DFT results

We ran r2SCAN+D3(BJ) on Al4Se3SCl4 (P1, triclinic) and found that its hole effective mass (harmonic mean over directions) is 1.230 m₀, its highest Γ-point phonon frequency of the simulation cell is 566.0 cm⁻¹ and its mixing energy relative to AlSCl and AlSeCl in the C2/m structure is 1.900 meV per atom.
We ran r2SCAN+D3(BJ) on InGa4Sb5 (Imm2) (remark: doubtful: the gap is so narrow that the bands may be inverted) and found that its hole effective mass (harmonic mean over directions) is 0.044 m₀.